First-principles data

| Formula | Space group | Case | expt. | Theory | Result |
|---|---|---|---|---|---|
| zinc-blende CdS | F-43m | Cl substituting for S, 1 in 16 | - | PBEsol | cell length a 5.872 Å; average distance from the dopant site to its 4 nearest neighbors 2.758 Å; volume change per atom 1.828 % |
| Ni-Al compound NiAl | R-3m | - | NiAl (B2, Pm-3m): density 5.96 g/cm³ | PBE | cell length a 4.093 Å; c lattice constant 5.005 Å; theoretical density 5.877 g/cm3; mean NN distance 2.502 Å; average distance from Ni to its 8 nearest neighbors 2.505 Å |
| sodium silver tantalum sulfide NaAgTa2S6 | C2/m | substitutional Hf impurity at the Ta site, on 1 of 6 sublattice sites | - | PBE | cell length a 14.44 Å; lattice parameter b 3.442 Å; c lattice constant 7.885 Å; average distance from the dopant site to its 8 nearest neighbors 2.632 Å; volume change per atom 0.512 % |
| InScGe2O7 | C2 | - | - | PBE | cell length a 6.723 Å; lattice parameter b 8.876 Å; c lattice constant 4.982 Å; theoretical density 4.780 g/cm3; mean NN distance 1.833 Å; conventional unit-cell parameter β 102.9 degrees |
| tin silicide SnSi2 | C2/m | - | - | r2SCAN | cell length a 17.80 Å; lattice parameter b 4.018 Å; c lattice constant 8.328 Å; conventional unit-cell parameter β 103.1 degrees |
| ordered Ga0.2Al0.8P | I-4 | - | - | PBEsol | cell length a 8.641 Å; c lattice constant 5.465 Å |
| CuAl2-type CrSb2 | I4/mcm | - | - | PBE | cell length a 6.535 Å; c lattice constant 5.761 Å |
| Sb2Se2Te | R-3m | - | a = 4.115 Å (tetradymite type) | PBE+D3(BJ) | cell length a 4.102 Å; c lattice constant 28.56 Å; theoretical density 6.333 g/cm3; mean NN distance 2.876 Å; average spacing between adjacent layers 9.519 Å |
| InB5N6 | Cm | substitutional C impurity at the N site (site 4 of 4), doped with 5.56% carbon | - | rev-vdW-DF2 | cell length a 4.521 Å; lattice parameter b 7.693 Å; c lattice constant 6.541 Å; average distance from the dopant site to its 3 nearest neighbors 1.578 Å; volume change per atom 1.179 % |
| SnMgSSe | R3m | - | - | LDA | cell length a 3.924 Å; c lattice constant 19.50 Å; theoretical density 4.866 g/cm3; mean NN distance 2.718 Å; shortest interatomic distance 2.611 Å |
| SnSb2S2Te2 | R3m | substitutional As impurity at the Te site (3-fold site), on 1 of 8 sublattice sites | - | rev-vdW-DF2 | cell length a 4.122 Å; c lattice constant 39.15 Å; average distance from the dopant site to its 3 nearest neighbors 2.760 Å; volume change per atom -2.128 % |
| GeCrTe3 | - | two-dimensional crystal | - | PBE | cell length a 6.911 Å; distance between the outermost atomic planes 3.460 Å |
| W-Mo compound WMo2 | P-3m1 | substitutional Cr impurity at the W site, on 1 of 9 sublattice sites | - | r2SCAN | cell length a 4.454 Å; c lattice constant 2.727 Å; average distance from the dopant site to its 8 nearest neighbors 2.701 Å; volume change per atom -0.981 % |
| tantalum arsenide TaAs | - | (100) thin film, ≈9-Å-thick layer | - | PBE | cell length a 3.465 Å; lattice parameter b 11.76 Å; mean NN distance 2.583 Å; distance between the outermost atomic planes 7.151 Å |
| Ge5Si2C | P3m1 | substitutional In impurity at the Ge site (site 4 of 5), doped with 5% indium | - | PBEsol | cell length a 3.787 Å; c lattice constant 12.66 Å; average nearest-neighbor distance at the doped site 2.164 Å; volume change per atom 1.184 % |
| β-Si3N4 | P63/m | - | a = 7.608, c = 2.91 Å (β) | LDA | cell length a 7.577 Å; c lattice constant 2.893 Å |